First-principles data

1. L12 AgPt$_{3}$ (space group Pm$\bar{3}$m): r²SCAN+rVV10 bulk elastic modulus 236 GPa
2. cubic Co$_{7}$Fe$_{9}$ (space group Pm$\bar{3}$m): DFT-PBEsol bulk elastic modulus 222 GPa
3. dolomite-type MgSnB$_{2}$O$_{6}$: r²SCAN+rVV10 bulk elastic modulus 159 GPa
4. Fe4Zn5 (space group I4/mmm): DFT-r2SCAN bulk elastic modulus 126 GPa
5. orthorhombic ZnCd$_{2}$Te$_{2}$Se (space group Cmc2$_{1}$): DFT-r2SCAN bulk elastic modulus 47 GPa
6. cubic PtTa$_{3}$ (space group Pm$\bar{3}$n): DFT-r2SCAN bulk elastic modulus 240 GPa
7. monoclinic Cu$_{2}$GeSe$_{2}$S (space group Cc): DFT-r2SCAN bulk elastic modulus 72 GPa
8. monoclinic VRuTe$_{3}$ (space group P2$_{1}$/m): r²SCAN+rVV10 bulk elastic modulus 35 GPa
9. orthorhombic SnTi$_{5}$ (space group Cmmm): DFT-r2SCAN bulk elastic modulus 112 GPa
10. rhombohedral PdBa$_{3}$As$_{2}$ (space group R$\bar{3}$m): DFT-r2SCAN bulk elastic modulus 33 GPa
11. orthorhombic WMg$_{3}$N$_{4}$ (space group Pmn2$_{1}$): DFT-r2SCAN bulk elastic modulus 130 GPa
12. trigonal Co$_{2}$Fe$_{7}$ (space group P$\bar{3}$m1): r²SCAN+rVV10 bulk elastic modulus 203 GPa
13. tetragonal CuRh$_{2}$Ti (space group P4/mmm): r²SCAN+rVV10 bulk elastic modulus 228 GPa
14. Ag2CdSiTe2Se2 (space group C2): r²SCAN+rVV10 bulk elastic modulus 45 GPa
15. Ca2ZnBi2 (space group Cmc21): r²SCAN+rVV10 bulk elastic modulus 36 GPa
16. SmHf2N3 (space group I4/mmm): DFT-r2SCAN bulk elastic modulus 229 GPa
17. orthorhombic TcV$_{3}$In$_{12}$O$_{28}$ (space group Imm2): DFT-r2SCAN bulk elastic modulus 167 GPa
18. W5Si3-type V$_{5}$Si$_{3}$: DFT-PBEsol bulk elastic modulus 209 GPa
19. tetragonal Ta$_{3}$Ge$_{2}$ (space group P4/mbm): DFT-r2SCAN bulk elastic modulus 204 GPa
20. BaCaSn2 (space group Cmcm): DFT-r2SCAN bulk elastic modulus 35 GPa
21. tetragonal InCoSc$_{2}$ (space group P4/mmm): DFT-r2SCAN bulk elastic modulus 85 GPa
22. monoclinic La$_{2}$C$_{2}$F (space group C2/c): DFT-r2SCAN bulk elastic modulus 59 GPa
23. orthorhombic Ga$_{2}$TaHf$_{3}$ (space group Fmm2): DFT-r2SCAN bulk elastic modulus 143 GPa
24. Pr2IrSi2 (space group C2/m): DFT-r2SCAN bulk elastic modulus 89 GPa
25. monoclinic RhSc$_{3}$C$_{4}$ (space group C2/m): DFT-r2SCAN bulk elastic modulus 190 GPa
26. tetragonal CdTl$_{2}$GeTe$_{4}$ (space group I$\bar{4}$2m): r²SCAN+rVV10 bulk elastic modulus 27 GPa
27. orthorhombic Al$_{2}$Ag$_{3}$Ba (space group Cmcm): DFT-r2SCAN bulk elastic modulus 60 GPa
28. hexagonal Ga$_{2}$Y (space group P6/mmm): r²SCAN+rVV10 bulk elastic modulus 85 GPa
29. tetragonal Ga$_{2}$MgSiN$_{4}$ (space group I$\bar{4}$2m): DFT-PBEsol bulk elastic modulus 186 GPa
30. monoclinic Al$_{3}$Ni$_{7}$La$_{2}$ (space group P2/m): r²SCAN+rVV10 bulk elastic modulus 130 GPa
31. monoclinic Hg$_{3}$SeS$_{2}$ (space group C2): r²SCAN+rVV10 bulk elastic modulus 25 GPa
32. orthorhombic Cd$_{2}$HgO$_{3}$ (space group Immm): DFT-r2SCAN bulk elastic modulus 143 GPa